Calculated properties

At the r2SCAN+U level, GaZrMoO6 (space group P42nm) shows a bulk over shear modulus of 2.23, a longitudinal sound speed of 7.88 km/s, a transverse sound speed of 4.17 km/s, a mean sound speed of 4.66 km/s, a Debye temperature of 618 K and a minimum lattice thermal conductivity of 1.8 W/(m K). According to r2SCAN+rVV10, C11H9N5S (space group P-1) has a bulk over shear modulus of 2.11, a longitudinal sound speed of 4.06 km/s, a transverse sound speed of 2.19 km/s, a mean sound speed of 2.44 km/s, a Debye temperature of 331 K and a minimum lattice thermal conductivity of 0.97 W/(m K). At the r2SCAN level, DyCuSn (space group P63mc) (remark: metallic, and in good metals electrons carry most of the heat) shows a bulk over shear modulus of 1.46, a longitudinal sound speed of 4.28 km/s, a transverse sound speed of 2.57 km/s, a mean sound speed of 2.84 km/s, a Debye temperature of 305 K and a minimum lattice thermal conductivity of 0.68 W/(m K). According to r2SCAN, RhAl6Si2 (space group P-62m) (remark: metallic, and in good metals electrons carry most of the heat) has a bulk over shear modulus of 1.56, a longitudinal sound speed of 7.27 km/s, a transverse sound speed of 4.27 km/s, a mean sound speed of 4.73 km/s, a Debye temperature of 562 K and a minimum lattice thermal conductivity of 1.4 W/(m K). At the r2SCAN level, CaPt2AuO6 (space group Cmmm) (remark: metallic, and in good metals electrons carry most of the heat) shows a bulk over shear modulus of 3.60, a longitudinal sound speed of 5.20 km/s, a transverse sound speed of 2.34 km/s, a mean sound speed of 2.64 km/s, a Debye temperature of 340 K and a minimum lattice thermal conductivity of 1.0 W/(m K). According to r2SCAN+U+rVV10, FrCoCl3 (space group P63/mmc) has a bulk over shear modulus of 1.81, a longitudinal sound speed of 2.84 km/s, a transverse sound speed of 1.60 km/s, a mean sound speed of 1.78 km/s, a Debye temperature of 176 K and a minimum lattice thermal conductivity of 0.37 W/(m K). At the r2SCAN level, CaAg4Al8Si (space group P4mm) (remark: metallic, and in good metals electrons carry most of the heat) shows a bulk over shear modulus of 2.42, a longitudinal sound speed of 5.46 km/s, a transverse sound speed of 2.82 km/s, a mean sound speed of 3.16 km/s, a Debye temperature of 353 K and a minimum lattice thermal conductivity of 0.87 W/(m K). According to r2SCAN, Ti6IrIn (space group Pm-3) (remark: metallic, and in good metals electrons carry most of the heat) has a bulk over shear modulus of 3.98, a longitudinal sound speed of 4.98 km/s, a transverse sound speed of 2.16 km/s, a mean sound speed of 2.44 km/s, a Debye temperature of 284 K and a minimum lattice thermal conductivity of 0.79 W/(m K). According to r2SCAN, Ta2Nb5Mo4 (space group C2/m) (remark: metallic, and in good metals electrons carry most of the heat) has a bulk over shear modulus of 3.60, a longitudinal sound speed of 5.21 km/s, a transverse sound speed of 2.34 km/s, a mean sound speed of 2.64 km/s, a Debye temperature of 306 K and a minimum lattice thermal conductivity of 0.83 W/(m K). According to r2SCAN, barium monoferrite (BaFe2S4) has a bulk over shear modulus of 1.84, a longitudinal sound speed of 3.68 km/s, a transverse sound speed of 2.07 km/s, a mean sound speed of 2.30 km/s, a Debye temperature of 241 K and a minimum lattice thermal conductivity of 0.54 W/(m K). At the r2SCAN level, K2Pt(CN)4I2 (space group P21/c) shows a bulk over shear modulus of 1.56, a longitudinal sound speed of 2.54 km/s, a transverse sound speed of 1.49 km/s, a mean sound speed of 1.65 km/s, a Debye temperature of 175 K and a minimum lattice thermal conductivity of 0.39 W/(m K). According to r2SCAN, MgNi4Al8 (space group I4/mmm) (remark: metallic, and in good metals electrons carry most of the heat) has a bulk over shear modulus of 1.71, a longitudinal sound speed of 7.29 km/s, a transverse sound speed of 4.18 km/s, a mean sound speed of 4.64 km/s, a Debye temperature of 576 K and a minimum lattice thermal conductivity of 1.5 W/(m K).